First-principles data

Crystal  Space group  Functional  CIELAB lightness  CIELAB a*  Yellowness (b*)  C*
La₄IrPtSe₂  P2/m  r2SCAN+rVV10  58  -3  -12  13
InTa₄S₈  P6₃/mmc  r2SCAN  57  -3  -6  6